Computed values

When the short-circuited W(110)/Pca2_1-Hf0.5Zr0.5O2(001)/W(110) heterostructure (8 cation planes thick, ordered alloy, bcc W strained to fit the film, single domain, polarization counted from cubic fluorite, with Sn in place of all the outermost cations at its top interface, polarized toward the top interface) is calculated with LDA on r²SCAN+rVV10 geometries (remark: the same calculation in HSE06 missed its lab check; an interface reacted), the electron SBH at the interface on the tail side of the polarization vector is 1.49 eV, the n-type SBH (polarization into the interface) is 2.14 eV, the Φp (P pointing away from the interface) is 2.57 eV and the hole Schottky barrier height with polarization pointing toward the interface is 1.92 eV.

We ran PBEsol on r²SCAN+rVV10 geometries on a wurtzite Al0.67Sc0.33N(0001) capacitor with short-circuited Mo(110) electrodes (8 cation planes thick, ordered alloy with zigzag chains of the rarer cation, bcc Mo strained to fit the film, single domain, with Mg in place of all the outermost cations at its top interface, polarized toward the top interface) (remark: the same calculation in HSE06 missed its lab check; an interface reacted) and found that its electron SBH at the interface on the tail side of the polarization vector is 0.59 eV, its n-type SBH (polarization into the interface) is 0.78 eV, its Φp (P pointing away from the interface) is 2.11 eV and its hole Schottky barrier height with polarization pointing toward the interface is 1.92 eV.

When a wurtzite-type Al0.67Sc0.33N(0001) capacitor with Ti-terminated TiN(111) electrodes at zero bias (8 cation planes thick, ordered alloy with zigzag chains of the rarer cation, rock-salt TiN strained to fit the film, abrupt single-domain model, with Hf in place of all the outermost cations at its top interface, polarized away from the top interface) is calculated with PBEsol with a finer k-mesh on r²SCAN+rVV10 geometries (remark: the same calculation in HSE06 missed its lab check; the electrode is strained by up to 5.6%), the electron SBH at the interface on the tail side of the polarization vector is 0.57 eV, the n-type SBH (polarization into the interface) is 1.55 eV, the Φp (P pointing away from the interface) is 2.37 eV and the hole Schottky barrier height with polarization pointing toward the interface is 1.39 eV.